Computed values

reduced-density amorphous InGaZnO4 (ρ = 5.24 g cm⁻³), O atom (neighbours Ga at 1.77 Å (which has 4 O), Zn at 1.96 Å (4 O), Zn at 1.97 Å (4 O); 2.96 Å from the defect) at an O vacancy holding one H (charge +1; as H on metal; the missing O was bonded to 2 Ga and 1 Zn; nearest metals Ga at 1.8 Å, Zn at 2.0 Å, Ga at 2.7 Å, Zn at 3.1 Å and Zn at 3.6 Å)
functional: r²SCAN
remark: such values missed their lab check; a learned potential made the glass; the sign means little, as η is near 1
C_Q (e²qQ/h) of ¹⁷O: -4.59 MHz
asymmetry ηQ of the quadrupole coupling tensor: 0.96